Simulation summary

When the complex formed by Ga incorporated on the Mg sublattice and Sc incorporated on the Mg sublattice in periclase (MgO) (charge +1, spin 1/2, about C2v symmetry, nucleus: Mg with 6 O at 2.02 to 2.15 Å, 4.38 Å from the atom with the most spin, mean of 2 alike) is calculated with HSE06 (remark: this charge is never the stable one; the isotropic part lacks core polarization), the ²⁵Mg isotropic hyperfine coupling constant is -6.92 MHz and the ²⁵Mg axial hyperfine parameter b (A∥ = a + 2b) is -0.37 MHz.
We ran PBEsol on HSE06 geometries on Mg on C's site next to Si on C's site in C (Fd-3m) (charge +1, spin 1/2, about Cs symmetry, nucleus: Mg with 9 C at 1.82 to 2.12 Å and 1 Si at 2.23 Å, part of the defect, 1.85 Å from the atom with the most spin) (remark: probably depends on the cell's size; the isotropic part lacks core polarization) and found that its ²⁵Mg isotropic hyperfine coupling constant is 0.28 MHz and its ²⁵Mg axial hyperfine parameter b (A∥ = a + 2b) is -1.51 MHz.
We ran DD-PBE0 on HSE06 geometries on Ge on Si's site next to Mg on Si's site in α-quartz SiO2 (P3221) (charge -1, spin 1/2, about C1 symmetry, nucleus: Mg with 4 O at 1.83 to 1.97 Å, part of the defect, 1.97 Å from the atom with the most spin) (remark: HSE06, which gave the structure, may spread the hole too far; the isotropic part lacks core polarization) and found that its ²⁵Mg isotropic hyperfine coupling constant is 3.96 MHz and its ²⁵Mg axial hyperfine parameter b (A∥ = a + 2b) is 0.11 MHz.
We ran r2SCAN on HSE06 geometries on Mg on Hf's site next to a vacancy of O in HfO2 (Pca21) (charge -1, spin 1/2, on the O site with 3 Hf at a mean 2.10 Å, about C1 symmetry, nucleus: Mg with 6 O at 2.10 to 2.47 Å, part of the defect, 3.95 Å from the atom with the most spin) (remark: the electron may be partly the host's own; the isotropic part lacks core polarization) and found that its ²⁵Mg isotropic hyperfine coupling constant is -12.1 MHz and its ²⁵Mg axial hyperfine parameter b (A∥ = a + 2b) is -0.92 MHz.
We ran HSE06 on Mg on Ga's site next to S on O's site in β-Ga2O3 (C2/m) (charge 0, spin 1/2, on the O site with 3 Ga at a mean 1.91 Å and the Ga site with 6 O at a mean 2.00 Å, about C1 symmetry, nucleus: Mg with 5 O at 1.97 to 2.14 Å and 1 S at 2.55 Å, part of the defect, 2.55 Å from the atom with the most spin) (remark: this charge is never the stable one; the isotropic part lacks core polarization) and found that its ²⁵Mg isotropic hyperfine coupling constant is -1.73 MHz and its ²⁵Mg axial hyperfine parameter b (A∥ = a + 2b) is -0.92 MHz.
When the complex formed by Mg incorporated on the Al sublattice and an O monovacancy in theta-Al2O3 (charge 0, spin 1/2, on the O site with 3 Al at a mean 1.83 Å and the Al site with 6 O at a mean 1.93 Å, about C1 symmetry, nucleus: Mg with 5 O at 1.95 to 2.10 Å, part of the defect, 3.33 Å from the atom with the most spin) is calculated with HSE06 (remark: this charge is never the stable one; the isotropic part lacks core polarization), the ²⁵Mg isotropic hyperfine coupling constant is -7.17 MHz and the ²⁵Mg axial hyperfine parameter b (A∥ = a + 2b) is -1.12 MHz.
When Mg on Ti's site next to interstitial H in rutile TiO2 (P42/mnm) (charge 0, spin 1/2, about C1 symmetry, nucleus: Mg with 6 O at 2.02 to 2.09 Å, part of the defect, 2.09 Å from the atom with the most spin) is calculated with HSE06 (remark: this charge is never the stable one; the isotropic part lacks core polarization), the ²⁵Mg isotropic hyperfine coupling constant is 2.08 MHz and the ²⁵Mg axial hyperfine parameter b (A∥ = a + 2b) is -0.27 MHz.